First-principles data

r²SCAN gives orthorhombic AlB2P2As (No. 44) ((100) biaxial strain, ε = +1%) a cell volume per atom of 15.3 Å^3/atom.

r²SCAN predicts that monoclinic RuFe2Nb9 (No. 12) ((001) biaxial strain, ε = +2%) has a distance from Ru to its farthest first-shell neighbor of 2.820 angstrom and a lattice strain Δd/d0 of the (001) planes of -2.018 %.

HSE06 gives rhombohedral Hg3Na2KSbP (No. 160) a formation energy from the elements of -0.08 eV/atom.

CHGNet 0.3.0 (machine-learned potential) predicts that cubic SnCrO4 (No. 198) has a frequency of the lowest Γ-point optical mode (negative values denote imaginary frequencies) of 29.32 cm^-1.

PBEsol predicts that tetragonal ordered Sn0.375Ge0.625 (No. 115) ((110) biaxial strain, ε = -1.5%) (remark: without LO-TO splitting) has a highest Γ-point phonon frequency of 252 cm^-1.

MS0 gives Cu2HgZrSe2Te2 (Fmm2) (-1% biaxial strain in the (100) plane) a theoretical VBM–CBM gap of 0.27 eV.

mTASK predicts that tetragonal Sn2BaS3 (No. 139) has a strong-absorption edge at α = 10 × 10⁴ cm⁻¹ of 1.956 eV, a R(589 nm) of 34.44 %, a n at 589 nm of 3.718, an optical extinction coefficient at a wavelength of 589 nm of 0.651, a n at 193 nm of 1.221 and an optical extinction coefficient at a wavelength of 193 nm of 1.293.

WC predicts that Zr5Ru3 (P4/mmm) (-1.5% uniaxial strain along [110]) has a density of states within about 0.2 eV of the Fermi energy of 0.720 states/eV per atom.

r²SCAN gives Ta2NiAl3 (P63/mmc) a density of states within about 0.4 eV of the Fermi energy of 0.415 states/eV per atom.

rVV10 predicts that monoclinic Ga2Se2S (No. 8) has a cell volume per atom of 23.3 Å^3/atom.

PBEsol predicts that tetragonal SnNi2Au (No. 123) has a formation energy from the elements of -0.14 eV/atom.

r²SCAN gives Cs3Rb2CuSb2 (R-3m) (+3% shear strain between [0001] and [11-20]) an average nearest-neighbor distance of 3.291 angstrom, a minimum distance from Cs to its nearest neighbors of 3.707 angstrom and a distance from Cs to its farthest first-shell neighbor of 4.614 angstrom.

r²SCAN predicts that tetragonal Ag3Ti2Hf (No. 123) (keeping the HfTi2Zn3 lattice) (remark: without LO-TO splitting) has a highest Γ-point phonon frequency of 243 cm^-1.

r²SCAN gives trigonal MnSrCs2Br6 (No. 164) (remark: doubtful) a directionally averaged hole effective mass (harmonic mean) of 2.542 m_e.

PBEsol+DMFT predicts that cubic AlIrRuTi (No. 216) has a largest screened d-shell local moment in the paramagnetic phase of 0.020 μB and a largest equal-time local magnetic moment of any d shell of 1.504 μB.

PET-OMat-S (machine-learned potential) gives monoclinic Li3PSSe3 (No. 8) a frequency of the lowest Γ-point optical mode (negative values denote imaginary frequencies) of 59.79 cm^-1.

HSE06 predicts that monoclinic PtSrBaBr (No. 11) (keeping the BaSrPtI lattice) has a theoretical VBM–CBM gap of 0.00 eV.

r²SCAN predicts that hexagonal BaKSb (No. 194) (remark: without LO-TO splitting) has a highest Γ-point phonon frequency of 131 cm^-1.

LDA predicts that tetragonal HgLi2SiSe4 (No. 82) has an average electron effective mass of 0.24 m_e.

RPA@r2SCAN predicts that orthorhombic NiNb2 (No. 69) has a formation energy from the elements of -0.10 eV/atom.

PET-MAD-S 1.6 (machine-learned potential) gives orthorhombic Al3MoTi2 (No. 65) a formation energy from the elements of -0.38 eV/atom.

PBEsol predicts that tetragonal AlTi4 (No. 87) (keeping the Zr4Al lattice) has a total magnetic moment per atom of 0.13 μB/atom.

AM05 gives tetragonal ordered Ba1.5Ca0.5Mg (No. 123) a theoretical VBM–CBM gap of 0.00 eV.

evGW0@r2SCAN predicts that monoclinic Al2ScYN4 (No. 10) ((001) biaxial strain, ε = +1.2%) has a theoretical VBM–CBM gap of 1.73 eV.